PET-OMat-S (machine-learned potential) gives Cu4InSn2Sb in Pmm2 a G_VRH of 23.94 GPa, an aggregate Young's modulus Y (VRH) of 64.63 GPa, a polycrystalline Poisson's ratio ν (Hill average) of 0.350, a polycrystalline longitudinal sound velocity of 3.581 km s⁻¹, an aggregate shear-wave velocity V_S of 1.720 km s⁻¹ and a Debye temperature derived from elastic moduli of 217.0 K. PET-OMAD-S (machine-learned potential) predicts that V3Al in Cmcm has a G_VRH of 71.19 GPa, an aggregate Young's modulus Y (VRH) of 185.4 GPa, a polycrystalline Poisson's ratio ν (Hill average) of 0.302, a polycrystalline longitudinal sound velocity of 6.729 km s⁻¹, an aggregate shear-wave velocity V_S of 3.584 km s⁻¹ and a Debye temperature derived from elastic moduli of 501.1 K. DFT (PBEsol) gives CuSnCl₃ in #6 a G_VRH of 7.17 GPa, an aggregate Young's modulus Y (VRH) of 18.33 GPa, a polycrystalline Poisson's ratio ν (Hill average) of 0.279, a polycrystalline longitudinal sound velocity of 2.546 km s⁻¹ and an aggregate shear-wave velocity V_S of 1.410 km s⁻¹. MACE-MPA-0 (machine-learned potential) predicts that Ti₂Fe₇ in #69 has a G_VRH of 68.32 GPa, an aggregate Young's modulus Y (VRH) of 178.1 GPa, a polycrystalline Poisson's ratio ν (Hill average) of 0.304, a polycrystalline longitudinal sound velocity of 5.856 km s⁻¹, an aggregate shear-wave velocity V_S of 3.110 km s⁻¹ and a Debye temperature derived from elastic moduli of 443.3 K. MACE-MPA-0 (machine-learned potential) gives Nb4ZrC3 in P63/mmc a G_VRH of 62.76 GPa, an aggregate Young's modulus Y (VRH) of 172.1 GPa, a single-crystal elastic constant C11 of 373.4 GPa, a single-crystal elastic constant C12 of 188.1 GPa, a single-crystal elastic constant C13 of 138.0 GPa and a single-crystal elastic constant C33 of 336.6 GPa. PET-OMAD-S (machine-learned potential) gives InAlS₂ in #8 a G_VRH of 15.35 GPa, an aggregate Young's modulus Y (VRH) of 37.95 GPa, a polycrystalline Poisson's ratio ν (Hill average) of 0.236, a polycrystalline longitudinal sound velocity of 3.495 km s⁻¹, an aggregate shear-wave velocity V_S of 2.054 km s⁻¹ and a Debye temperature derived from elastic moduli of 236.6 K. MACE-MPA-0 (machine-learned potential) predicts that In₂Ga₃Al₂P₇ in #160 has a G_VRH of 38.33 GPa, an aggregate Young's modulus Y (VRH) of 98.91 GPa, a single-crystal elastic constant C11 of 135.7 GPa, a single-crystal elastic constant C12 of 53.91 GPa, a single-crystal elastic constant C13 of 45.24 GPa and a single-crystal elastic constant C33 of 147.0 GPa. PET-MAD-S 1.6+D3(BJ) (machine-learned potential) predicts that Bi4SSeTe4 in Cm has a G_VRH of 16.58 GPa, an aggregate Young's modulus Y (VRH) of 42.52 GPa and a polycrystalline Poisson's ratio ν (Hill average) of 0.282. SevenNet-l3i5 (machine-learned potential) predicts that Ga₇As₄Sb₃ in #146 has a G_VRH of 24.16 GPa, an aggregate Young's modulus Y (VRH) of 62.25 GPa, a single-crystal elastic constant C11 of 83.93 GPa, a single-crystal elastic constant C12 of 32.93 GPa, a single-crystal elastic constant C13 of 29.56 GPa and a single-crystal elastic constant C33 of 88.82 GPa. SevenNet-0 (machine-learned potential) predicts that Nb₄W₂PtCu in #166 has a G_VRH of 15.54 GPa, an aggregate Young's modulus Y (VRH) of 45.47 GPa, a single-crystal elastic constant C11 of 243.6 GPa, a single-crystal elastic constant C12 of 187.7 GPa, a single-crystal elastic constant C13 of 178.9 GPa and a single-crystal elastic constant C33 of 258.1 GPa. PET-MAD-S 1.6 (machine-learned potential) predicts that MgHg4S4Se in Imm2 has a G_VRH of 14.26 GPa, an aggregate Young's modulus Y (VRH) of 39.27 GPa, a polycrystalline Poisson's ratio ν (Hill average) of 0.377, a polycrystalline longitudinal sound velocity of 3.317 km s⁻¹, an aggregate shear-wave velocity V_S of 1.472 km s⁻¹ and a Debye temperature derived from elastic moduli of 166.7 K. SevenNet-0 (machine-learned potential) gives MgTi₂C in #160 a G_VRH of 37.27 GPa, an aggregate Young's modulus Y (VRH) of 97.30 GPa, a single-crystal elastic constant C11 of 178.3 GPa, a single-crystal elastic constant C12 of 66.73 GPa, a single-crystal elastic constant C13 of 48.14 GPa and a single-crystal elastic constant C33 of 102.0 GPa. MACE-MPA-0 (machine-learned potential) gives NbTi₂Si₂C₅ in #156 a G_VRH of 56.07 GPa, an aggregate Young's modulus Y (VRH) of 149.6 GPa, a single-crystal elastic constant C11 of 257.9 GPa, a single-crystal elastic constant C12 of 127.4 GPa, a single-crystal elastic constant C13 of 97.94 GPa and a single-crystal elastic constant C33 of 206.9 GPa. MACE-MPA-0 (machine-learned potential) gives Pb₃Cd₂Se₅ in #166 a G_VRH of 18.72 GPa, an aggregate Young's modulus Y (VRH) of 49.78 GPa, a single-crystal elastic constant C11 of 71.20 GPa, a single-crystal elastic constant C12 of 38.38 GPa, a single-crystal elastic constant C13 of 36.82 GPa and a single-crystal elastic constant C33 of 71.80 GPa. r2SCAN meta-GGA gives ScAl₆GaAs₈ in #156 (remark: doubtful: the cell is unstable against strain in DFT) a G_VRH of 25.33 GPa, an aggregate Young's modulus Y (VRH) of 68.09 GPa, a single-crystal elastic constant C11 of 128.1 GPa, a single-crystal elastic constant C12 of 48.03 GPa, a single-crystal elastic constant C13 of 37.77 GPa and a single-crystal elastic constant C33 of 151.8 GPa. PET-OMat-S (machine-learned potential) predicts that CoFeAs in F-43m (remark: doubtful: the cell is unstable against strain in DFT) has a G_VRH of 49.96 GPa, an aggregate Young's modulus Y (VRH) of 134.2 GPa, a single-crystal elastic constant C11 of 213.3 GPa, a single-crystal elastic constant C12 of 107.5 GPa, a single-crystal elastic constant C44 of 48.10 GPa and a polycrystalline Poisson's ratio ν (Hill average) of 0.343. Stillinger-Weber (force field) predicts that Hg₂Cd₃SSe₄ in #160 has a G_VRH of 26.93 GPa, an aggregate Young's modulus Y (VRH) of 69.52 GPa, a single-crystal elastic constant C11 of 95.03 GPa, a single-crystal elastic constant C12 of 37.65 GPa, a single-crystal elastic constant C13 of 34.10 GPa and a single-crystal elastic constant C33 of 96.78 GPa. PET-MAD-S 1.6 (machine-learned potential) predicts that TaSi₃C₂Ge₂ in #115 has a G_VRH of 44.05 GPa, an aggregate Young's modulus Y (VRH) of 120.2 GPa, a single-crystal elastic constant C11 of 257.1 GPa, a single-crystal elastic constant C12 of 49.26 GPa, a single-crystal elastic constant C13 of 93.11 GPa and a single-crystal elastic constant C33 of 381.4 GPa. MACE-MPA-0 (machine-learned potential) gives LuSc₅Se₄Te₄ in #2 a G_VRH of 29.40 GPa, an aggregate Young's modulus Y (VRH) of 71.13 GPa, a polycrystalline Poisson's ratio ν (Hill average) of 0.210, a polycrystalline longitudinal sound velocity of 3.827 km s⁻¹, an aggregate shear-wave velocity V_S of 2.320 km s⁻¹ and a Debye temperature derived from elastic moduli of 255.6 K. MACE-MPA-0 (machine-learned potential) gives Mn₂RuIn in #216 a G_VRH of 35.67 GPa, an aggregate Young's modulus Y (VRH) of 97.27 GPa, a single-crystal elastic constant C11 of 140.4 GPa, a single-crystal elastic constant C12 of 108.0 GPa, a single-crystal elastic constant C44 of 60.03 GPa and a polycrystalline Poisson's ratio ν (Hill average) of 0.363. PET-OMat-S (machine-learned potential) predicts that BaCo₂Ga₂ in #139 has a G_VRH of 27.58 GPa, an aggregate Young's modulus Y (VRH) of 68.73 GPa, a single-crystal elastic constant C11 of 113.0 GPa, a single-crystal elastic constant C12 of 33.13 GPa, a single-crystal elastic constant C13 of 24.31 GPa and a single-crystal elastic constant C33 of 50.35 GPa. PET-OMat-S (machine-learned potential) predicts that Ti7Ni6 in R-3m has a G_VRH of 67.98 GPa, an aggregate Young's modulus Y (VRH) of 176.5 GPa, a single-crystal elastic constant C11 of 263.9 GPa, a single-crystal elastic constant C12 of 93.44 GPa, a single-crystal elastic constant C13 of 88.91 GPa and a single-crystal elastic constant C33 of 242.4 GPa. DFT (PBEsol) predicts that Mg₂Mo₃O₈ in #12 has a G_VRH of 60.57 GPa, an aggregate Young's modulus Y (VRH) of 162.1 GPa, a polycrystalline Poisson's ratio ν (Hill average) of 0.338, a polycrystalline longitudinal sound velocity of 6.709 km s⁻¹, an aggregate shear-wave velocity V_S of 3.321 km s⁻¹ and a Debye temperature derived from elastic moduli of 502.0 K. DFT (PBEsol) gives MnCoAl4O8 in F-43m (remark: not the ground state) a G_VRH of 86.03 GPa, an aggregate Young's modulus Y (VRH) of 225.7 GPa, a single-crystal elastic constant C11 of 274.4 GPa, a single-crystal elastic constant C12 of 162.6 GPa, a single-crystal elastic constant C44 of 114.9 GPa and a largest single-site spin moment (m_max) of 4.028 μ_B. PET-OMat-S (machine-learned potential) gives Ta₈V₃CrIr₄ in #221 a G_VRH of 89.26 GPa, an aggregate Young's modulus Y (VRH) of 238.3 GPa, a single-crystal elastic constant C11 of 374.1 GPa, a single-crystal elastic constant C12 of 173.7 GPa, a single-crystal elastic constant C44 of 82.59 GPa and a polycrystalline Poisson's ratio ν (Hill average) of 0.335. PET-OMAD-S (machine-learned potential) gives In₅GaN₅As in #156 a G_VRH of 29.60 GPa, an aggregate Young's modulus Y (VRH) of 81.49 GPa, a single-crystal elastic constant C11 of 155.0 GPa, a single-crystal elastic constant C12 of 87.50 GPa, a single-crystal elastic constant C13 of 78.46 GPa and a single-crystal elastic constant C33 of 193.6 GPa. MACE-MPA-0 (machine-learned potential) predicts that VNb₂Mn₃ in #139 has a G_VRH of 77.20 GPa, an aggregate Young's modulus Y (VRH) of 209.0 GPa, a single-crystal elastic constant C11 of 333.2 GPa, a single-crystal elastic constant C12 of 213.8 GPa, a single-crystal elastic constant C13 of 164.8 GPa and a single-crystal elastic constant C33 of 388.9 GPa. PET-OMat-S (machine-learned potential) predicts that V2Fe3Al in P4/mmm has a G_VRH of 92.08 GPa, an aggregate Young's modulus Y (VRH) of 237.1 GPa, a single-crystal elastic constant C11 of 285.9 GPa, a single-crystal elastic constant C12 of 141.9 GPa, a single-crystal elastic constant C13 of 128.7 GPa and a single-crystal elastic constant C33 of 300.4 GPa. PET-MAD-S 1.6 (machine-learned potential) gives LaCdIn in #186 a G_VRH of 33.27 GPa, an aggregate Young's modulus Y (VRH) of 84.17 GPa, a single-crystal elastic constant C11 of 121.1 GPa, a single-crystal elastic constant C12 of 51.00 GPa, a single-crystal elastic constant C13 of 39.78 GPa and a single-crystal elastic constant C33 of 65.35 GPa. DFT (PBEsol) predicts that CsGaBr₆ in #1 has a G_VRH of 2.10 GPa, an aggregate Young's modulus Y (VRH) of 5.51 GPa, a polycrystalline Poisson's ratio ν (Hill average) of 0.312, a polycrystalline longitudinal sound velocity of 1.456 km s⁻¹ and an aggregate shear-wave velocity V_S of 0.760 km s⁻¹. rVV10 gives C₁₈H₁₀Cl₂O₂Se₂ in #14 a G_VRH of 7.08 GPa, an aggregate Young's modulus Y (VRH) of 18.35 GPa and a polycrystalline Poisson's ratio ν (Hill average) of 0.295. SevenNet-0 (machine-learned potential) gives Li₂YScTe₄ in #10 a G_VRH of 16.40 GPa, an aggregate Young's modulus Y (VRH) of 42.54 GPa, a polycrystalline Poisson's ratio ν (Hill average) of 0.297, a polycrystalline longitudinal sound velocity of 3.385 km s⁻¹, an aggregate shear-wave velocity V_S of 1.819 km s⁻¹ and a Debye temperature derived from elastic moduli of 200.2 K.